When an adlayer of tmm on Ru(10-11) (0.93 nm² cell, tmm: trimethylenemethane) is calculated with optB88-vdW//rev-vdW-DF2, the adlayer formation energy per adsorbate at 1.1/nm², with gaseous CH4 and H2 as reference states is 2.12 eV, the adlayer formation energy per adsorbate at 2.2/nm², with gaseous CH4 and H2 as reference states is 2.32 eV, the adlayer formation energy per adsorbate at 3.2/nm², with gaseous CH4 and H2 as reference states is 2.39 eV and the adlayer formation energy per adsorbate at 4.3/nm², with gaseous CH4 and H2 as reference states is 2.94 eV.
When initially unpassivated RuAl(110) with nitrogen adsorbed to an areal density of 8.0 atoms/nm² (in-plane supercell area: 1.00 nm2) is calculated with r2SCAN+rVV10 (remark: r2SCAN+rVV10's magnetism here may be an artefact; this coverage is unstable against its neighbours, or a lower structure was missed), the initial mean Bader charge of surface Ru later bonded to 2 added N is -1.83 e, the mean QTAIM (Bader) atomic charge of surface Ru in the modified surface, 2 added N attached is -0.50 e, the starting mean length of the surviving Ru–Al back bonds at surface Ru to which 2 added N will be bonded is 2.577 Å and the average length of the unbroken Ru–Al back bonds after surface modification, for surface Ru atoms with 2 added N attached is 2.666 Å.
We ran LAK on MoRhP [Pnma] (r2SCAN structure, axes b < a < c) and found that its ρλ along the a axis at constant λ is 34.0 ×10⁻¹⁶ Ω m², its b-axis ρ₀λ figure of merit in the constant-mean-free-path approximation is 18.7 ×10⁻¹⁶ Ω m², its ρλ along the c axis at constant λ is 49.0 ×10⁻¹⁶ Ω m² and its constant-mean-free-path ρλ (harmonic mean over the three principal axes) is 29.0 ×10⁻¹⁶ Ω m².
We ran binary-encounter-Bethe (BEB) theory on Hartree-Fock orbitals with an ωB97M-V threshold on gaseous InMe3(NMe3) (name: trimethyl(trimethylamine)indium) (remark: not checked against measurements) and found that its electron collisional ionisation rate coefficient in a Maxwellian plasma with kT_e = 2 eV is 8.3e-16 m³/s, its electron collisional ionisation rate coefficient in a Maxwellian plasma with kT_e = 3 eV is 5.5e-15 m³/s, its electron collisional ionisation rate coefficient in a Maxwellian plasma with kT_e = 5 eV is 3.2e-14 m³/s and its electron collisional ionisation rate coefficient in a Maxwellian plasma with kT_e = 10 eV is 1.6e-13 m³/s.
We ran rev-vdW-DF2 on RhCp adsorbed on Si-terminated MnP-type RhSi(011) (axes b < a < c) and found that its total net Bader charge summed over the adsorbate atoms is -0.23 e, its Δφ on adsorption at 1.58 nm² per adsorbate is -0.52 eV and its ω_max of the adsorbate (harmonic) is 3160 cm^-1.
When the reaction HfCl4 → HfCl3* + Cl* at a full inhibitor layer of pyridine (bound by pyridine → C5H4N* + ½ H2; 4.7 per nm²), less one molecule per cell, on clean Cu(111) surface (1.48 nm² supercell, gas pressure 10 Pa) is calculated with transition-state theory on r2SCAN+rVV10 (remark: not checked against measurements; from a constrained structure, not a true saddle; the inhibitors move aside, over an unknown barrier; the top may be a constrained point on the way into the layer; with estimated vibrations), the Arrhenius activation energy of the reaction from the adsorbed state at 250 °C is 0.14 eV, the log10 of the prefactor of the reaction from the adsorbed state in s⁻¹ at 250 °C is 13.5, the base-10 logarithm of the unimolecular rate constant from the adsorbed state in s⁻¹ at 250 °C is 12.1, the log10 kr (reverse reaction, kr in s⁻¹) at 250 °C is 11.6 and the log10 of the gross forward rate per site in s⁻¹ at 250 °C, not corrected for the reverse reaction is 4.1.
We ran HSE06-D3(BJ)//r2SCAN+rVV10 on the ligand transfer F* + HI → I* + HF, which hands I to a top Si atom (originally bonded to 3 O and 1 F) on F-covered α-cristobalite SiO2(101), 4.9 F per nm² (in-plane supercell area: 1.63 nm2) (remark: r2SCAN+rVV10 missed its lab check on barriers) and found that its activation energy Ea, referenced to the adsorbed state is 1.97 eV, its energy of the transition state relative to the isolated reactants is 1.67 eV, its barrier for the reverse step, starting from the adsorbed products is 1.31 eV and its overall activation energy with desorption included, taken as the largest climb from any state to a later one is 1.97 eV.
When Ti impurity in the Σ5 (001) twist GB of bcc Mo (substitutional at the most open Mo site, one solute per 0.99 nm²) is calculated with r²SCAN (remark: this method missed its lab check), the solute binding energy relative to a substitutional site in bulk Mo, negative if bound is 0.11 eV.
When Ti impurity in CoSi2 [Fm-3m] (element-rich limits at μi = μi(pure element) or where a vacancy formation energy reaches zero, other compounds neglected) is calculated with optB86b-vdW on r2SCAN geometries (remark: the same calculation in r2SCAN missed its lab check; this route is in doubt), the activation energy for Co-vacancy-mediated diffusion at equilibrium under Co-rich conditions, referenced to the most stable site is 6.51 eV and the activation energy for Co-vacancy-mediated diffusion at equilibrium under Si-rich conditions, referenced to the most stable site is 3.83 eV.
When the reaction MoO2Cl(NH2)(g) + e⁻ → MoOCl(NH2)⁺(g) + O(g) + 2e⁻ is calculated with ωB97M-V//ωB97X-D3(BJ) (remark: not checked against measurements), the Eth (thermochemical, 0 K) is 14.34 eV.
We ran rev-vdW-DF2 on the surface reaction SiHN(C(CH3)(NCH3))(CH3)(ads) → SiN(C(CH3)(NCH3))(CH3)(ads) + H(ads) on IrSi(011) with Si termination (lattice parameters b < a < c) (remark: not checked against measurements) and found that its energy change of the surface reaction, each species adsorbed on its own is -0.03 eV.
We ran DD-PBE0 on HSE06 geometries on F on O's site next to Li on Zn's site in InGaZnO4 [P2/m] (Ga and Zn ordered in rows, charge +2, spin 1, on the O site with 3 In and 1 Zn at a mean 2.12 Å, about C1 symmetry, nucleus: Ga with 5 O at 1.87 to 2.11 Å, 1.91 Å from the atom with the most spin) (remark: the isotropic part lacks core polarization) and found that its ⁶⁹Ga isotropic hyperfine coupling is -40.5 MHz and its ⁶⁹Ga anisotropic hyperfine parameter b (A∥ = a + 2b) is 0.52 MHz.
When a hydroxyl's H at interstitial H (charge +1) in amorphous InZnO_x (In/Zn = 1/3) is calculated with r²SCAN (remark: such values missed their lab check, which had only other elements; a learned potential made the glass; some sites include a lasting rearrangement of the glass), the mean abs(C_Q) for ²H over 15 sites is 0.220 MHz, the minimum magnitude of the ²H quadrupolar coupling constant C_Q over 15 sites is 0.137 MHz, the maximum magnitude of the ²H quadrupolar coupling constant C_Q over 15 sites is 0.295 MHz, the spread (1 s.d.) in the absolute value of the nuclear quadrupole coupling constant C_Q of ²H among 15 sites is 0.050 MHz, the magnitude of the ²H NQCC C_Q, 3-site average for O–H groups bound through O to 1 In and 2 Zn is 0.254 MHz and the size of the quadrupole coupling C_Q of ²H (mean over the 9 sites where its O is bonded to 3 Zn) is 0.214 MHz.
We ran scalar-relativistic PBE0 on a free pair of neutral technetium and indium atoms (lowest state found, head-on (180° c.m. scattering), c.m. energies) (remark: not checked against measurements) and found that its closest-approach distance at 1 eV is 2.043 Å, its closest-approach distance at 3 eV is 1.933 Å, its closest-approach distance at 10 eV is 1.736 Å, its closest-approach distance at 30 eV is 1.494 Å, its closest-approach distance at 100 eV is 1.198 Å and its closest-approach distance at 300 eV is 0.939 Å.
We ran RPBE//r2SCAN+rVV10 on the etch step (*Si)3Si(NH2) + H2O(g) → (*Si)2Si(NH2)(OH) + *SiH (H2O breaking the Si-Si back bond) on Si(111), with one H on each top Si atom (1.15 nm² cell) (remark: r2SCAN+rVV10 missed its lab check on barriers) and found that its forward barrier from the adsorbed state is 2.24 eV, its E(TS) − E(separated reactants) is 2.16 eV and its reverse activation energy is 1.55 eV.
We ran LAK on r2SCAN geometries on a Ga atom (neighbours O at 1.82, 1.85, 1.90, 1.92 and 2.25 Å; nearest metal Ga at 2.82 Å; 4.59 Å from the defect) at an O vacancy (charge +1; the missing O was bonded to 3 Ga; nearest metals Ga at 1.9 Å, Ga at 2.2 Å, Ga at 2.6 Å, Ga at 2.7 Å and Ga at 2.9 Å) in non-crystalline Ga2O3 (remark: a learned potential made the glass; this form is never the stable one in HSE06) and found that its integrated s spin density within the atom's PAW sphere is 0.006 electrons, its p spin population ρp inside the atom's PAW sphere is 0.006 electrons and its spin-up minus spin-down d occupation in the atom's PAW sphere is 0.001 electrons.
We ran B2GP-PLYP-D3(BJ)//ωB97X-D3(BJ) on the gas-phase reaction e + FeCl2(CO)2 → FeCl(CO)2 + Cl⁺ + 2e (remark: not checked against measurements; a ground state's spin is unsure; spin-contaminated) and found that its Eth (thermochemical, 0 K) is 16.28 eV.
When the reaction C4H10O3P* + H2 → BuPO3H2 + H* at a full inhibitor layer of butylphosphonic acid (bound by BuPO3H2 + OH* → PC4H10O3* + H2O; 5.4 per nm²) on amorphous Al2O3 surface bearing 7.2 OH groups per nm² (1.11 nm² periodic slab model) is calculated with r2SCAN+rVV10 (remark: one patch of a glass that a learned potential made; other bonds change too; the reference surface relaxed to a lower form; the slab has a lower form), the bond distance of the new H-Al bond in the final state is 1.58 Å.
When the reaction Al-N + H2 → Al-H + H-N of one molecule with one Al-N bond in glassy AlN (reaction at one typical 1.9 Å bond, where the attacked Al has 4 N ligands and the departing N binds 4 Al at 112°, 116° and 121° to that bond) is calculated with r2SCAN+rVV10 (remark: a learned potential made the glass), the ΔZPE of the pre-reaction complex (vs. free molecule + bare glass) is 0.19 eV.
When N on O's site in HfO2 [P42/nmc] (in the growth that favours it most, with chemical potentials relative to the elements of -1.03 eV for N and -3.99 eV for O) is calculated with r2SCAN with HSE06 band edges (remark: not checked against measurements), the E_f(q = +4, EF = E_VBM) is -5.82 eV, the E_f(q = +3, EF = E_VBM) is -4.03 eV, the E_f(q = +2, EF = E_VBM) is -2.10 eV, the E_f(q = +1, EF = E_VBM) is -0.09 eV, the E_f(q = 0, EF = E_VBM) is 2.71 eV and the E_f(q = -1, EF = E_VBM) is 4.41 eV.
We ran HSE06 on r2SCAN geometries on a Zn atom (neighbours O at 1.90, 1.94 and 2.00 Å; nearest metal Ga at 2.85 Å; 1.85 Å from the defect) with the most spin in its sphere at an O vacancy (charge +1; the missing O was bonded to 1 Ga and 3 Zn; nearest metals Zn at 1.8 Å, Zn at 1.8 Å, Zn at 2.1 Å, Ga at 2.7 Å and In at 3.5 Å) in amorphous indium gallium zinc oxide with an atomic ratio of In:Ga:Zn = 1:2:1 (remark: a learned potential made the glass; it may ionize in a larger cell; this form is never the stable one in HSE06) and found that its integrated s spin density within the atom's PAW sphere is 0.060 electrons, its p spin population ρp inside the atom's PAW sphere is 0.048 electrons and its spin-up minus spin-down d occupation in the atom's PAW sphere is 0.008 electrons.
We ran r2SCAN+rVV10 on the reaction NH3(g) → NH2* + H* (dissociative adsorption) at neighbouring atoms of two dimers in one row (bare Ge and bare Ge) on clean Si(001) 2×1 (2.36 nm² simulation cell) (remark: the adsorbed state is at another site) and found that its change in activation energy on including ZPE, with the adsorbed state as the initial state is -0.21 eV and its ZPE correction to the adsorption energy of the unreacted adsorbed state is 0.15 eV.
We ran HSE06 on r2SCAN geometries on a Zn atom (bonded to 5 O; 2.90 Å from the defect) at an O vacancy holding one H (charge +1; as H on metal; the missing O was bonded to 3 In and 1 Zn; nearest metals In at 2.0 Å, In at 2.4 Å, In at 2.5 Å, Zn at 2.9 Å and In at 3.4 Å) in amorphous indium gallium zinc oxide with an atomic ratio of In:Ga:Zn = 5:1:3 (remark: such values missed their lab check; a learned potential made the glass; the structure isn't a minimum in HSE06; the sign means little, as η is near 1) and found that its QCC C_Q for Zn-67 is -30.1 MHz.
When Y2MgGe2 [P4/mbm] (r2SCAN structure) is calculated with LAK + Boltzmann transport with a constant mean free path (remark: the same calculation in r2SCAN missed its lab check), the ordinary Hall coefficient for B ∥ a and ωcτ ≪ 1 at 295 K (RH < 0 for electrons) is -2.99 ×10⁻¹⁰ m³/C, the weak-field ordinary Hall constant at 295 K for a c-axis field (positive if hole-like) is 18.2 ×10⁻¹⁰ m³/C and the ordinary Hall effect (OHE) coefficient averaged over orientations at 295 K (weak field, negative for electrons) is 4.05 ×10⁻¹⁰ m³/C.
When the gas-phase protolysis CoCp(CO)2 + HCl → CoCl(CO)2 + CpH is calculated with PBE0-D3(BJ)//ωB97X-D3(BJ) (remark: the same calculation in ωB97M-V missed its lab check on transition metals' reaction enthalpies), the enthalpy change from reactants to products at 298 K is 37.3 kJ mol⁻¹.
When dissociative electron attachment to gas-phase CH2=CHCN giving H⁻ + CH2CCN (parent molecule: acrylonitrile) is calculated with B2GP-PLYP-D3(BJ)//ωB97X-D3(BJ) (remark: not checked against measurements; spin-contaminated), the Eth (thermochemical, 0 K) is 4.02 eV.
We ran r2SCAN-D4//ωB97X-D3(BJ) on the product complex of the gas-phase ligand exchange IrF6 + BCl3 → IrClF5 + BCl2F (quartet) (remark: not checked against measurements; strong spin-orbit coupling is left out) and found that its enthalpy at 298 K with respect to the infinitely separated reactants is -77.2 kJ mol⁻¹.
We ran LAK + Boltzmann transport with a constant mean free path on Au3Cd5 [I4/mcm] (structure optimized with r2SCAN) (remark: not checked against measurements) and found that its transverse orbital magnetoresistance ratio averaged over three axes for field times mean free path of 100 T nm is 4.3 %, its transverse orbital magnetoresistance ratio averaged over three axes for field times mean free path of 1000 T nm is 69 %, its orbital LMR at B × MFP = 100 T nm (mean of three axes) is 2.9 % and its orbital LMR at B × MFP = 1000 T nm (mean of three axes) is 39 %.
We ran r2SCAN-D4/SMD//B3LYP-D4 on aqueous-phase Si–N bond scission via acidic hydrolysis with H3O⁺ at the Si(NH2)2-NH site of a Si(NH2)2NH(SiH2NH) ring cluster representing silicon nitride (explicit solvation by 3 further H2O, 1 mol dm⁻³ etchant, by an associative mechanism) (remark: this method missed its lab check) and found that its ΔG of the reactant complex vs. separated reactants (25 °C) is -13.4 kJ mol⁻¹, its ΔG‡(TS1) vs. separated reactants (Si–O formation, 25 °C) is 1.9 kJ mol⁻¹, its ΔG of the first intermediate (adduct) vs. separated reactants at 25 °C is -20.1 kJ mol⁻¹, its Gibbs energy ΔG of the 2nd intermediate (addition complex) relative to the infinitely separated reactants at 25 °C is -22.3 kJ mol⁻¹, its G(INT3, adduct) − G(separated reactants) at 25 °C is -70.6 kJ mol⁻¹ and its ΔG_TS4 relative to the sum of the isolated reactants (transfer of 2 H, T = 25 °C) is -60.0 kJ mol⁻¹.
We ran HSE on interstitial C at the interfaces of SiO2 with both polar surfaces of 4H-SiC (1.0 Å into the amorphous SiO2 from interface 1, the Si face, (0001), of 4H-SiC against SiO2, bonded to 1 H + 1 O + 1 Si at charge +2, bonded to 1 O + 3 Si at charge -2) (remark: one site in one model; a metastable level; the defect moves or rebonds away from this site; this method missed its lab check) and found that its thermodynamic transition level ε(+2/+1) relative to the 4H-SiC valence band maximum is 0.61 eV, its ε(+2/+1) relative to the conduction band minimum of 4H-SiC, measured downward is 2.53 eV, its thermodynamic charge-state transition energy (+2/+1) measured from the valence band top of amorphous SiO2 is 2.83 eV and its separation between the amorphous SiO2 conduction-band edge and the +2/+1 trap level, EC − Et is 4.64 eV.
When the [CrO3F]⁻ anion in water (singlet, tetrahedral structure) is calculated with B3LYP-D4/C-PCM with no outer waters, the largest harmonic vibrational wave number ν̃ is 991 cm^-1.
When Cu on Ga's site in CuAu-I ordered InGaAs2 [P-4m2] (an ordered alloy, in its lowest form at each charge) is calculated with DD-r2SCAN (remark: not checked against measurements), the transition level ε(1−/2−) measured from the VBM is 0.52 eV, the rate of change with pressure of ET − EV for the (-1/-2) level is 8 meV/GPa and the pressure derivative of the (-1/-2) level depth below the conduction-band minimum is 92 meV/GPa.